## YbMn4Al8 (I4/mmm)
DFT (r2SCAN) results
average volume per atom: 15.5 A^3/atom

## Y$_5$Ir$_{0.5}$Rh$_{1.5}$In$_4$ (Pbam), disordered solid solution
DFT (r2SCAN) results
average volume per atom: 24.1 A^3/atom

## Al$_3$RuC$_3$ (R$\bar{3}$m), disordered solid solution
DFT (r2SCAN) results
average volume per atom: 11.6 A^3/atom

## CdS$_{0.636}$Se$_{0.364}$ (P6$_3$mc), disordered solid solution
r²SCAN+rVV10 results
average volume per atom: 26.2 A^3/atom

## CuAl$_{0.9}$Sc$_{0.1}$O$_2$ (P6$_3$/mmc), disordered solid solution
DFT (r2SCAN) results
average volume per atom: 10.2 A^3/atom

## ZnS$_{0.967}$O$_{0.033}$ (P6$_3$mc), disordered solid solution
DFT (r2SCAN) results
average volume per atom: 19.3 A^3/atom

## titanium molybdenum nitride Ti$_5$MoN$_6$ (C2/m)
DFT (r2SCAN) results
average volume per atom: 9.6 A^3/atom

## Ge$_4$P$_3$ (R$\bar{3}$m)
r²SCAN+rVV10 results
average volume per atom: 18.0 A^3/atom

## As1.917Ni0.083Se3 (P21/c), random alloy
r²SCAN+rVV10 results
average volume per atom: 25.7 A^3/atom

## Ni$_3$Si$_{0.5}$Fe$_{0.5}$ (Pm$\bar{3}$m), disordered solid solution
DFT (r2SCAN) results
average volume per atom: 10.6 A^3/atom

## strontium ruthenium boride SrRuB (P4/nmm)
r²SCAN+rVV10 results
average volume per atom: 23.5 A^3/atom

## C14 HfAl2 (P63/mmc)
DFT (r2SCAN) results
average volume per atom: 17.1 A^3/atom

## Sc$_{0.923}$Al$_{0.077}$N (Fm$\bar{3}$m), disordered solid solution
DFT (r2SCAN) results
average volume per atom: 11.2 A^3/atom

## Sc$_{0.5}$Hf$_{0.5}$N (Fm$\bar{3}$m), disordered solid solution
DFT (r2SCAN) results
remark: Its Hf was calculated without spin, though such an ion may have a moment. In our three tests the state with spin was the lower, so these values may be a wrong state's
average volume per atom: 11.4 A^3/atom

## Sc1.25Lu0.75O3 (Ia-3), random alloy
DFT (r2SCAN) results
average volume per atom: 12.6 A^3/atom

## IrPtBi$_4$ intermetallic (P2/m)
r²SCAN+rVV10 results
average volume per atom: 25.9 A^3/atom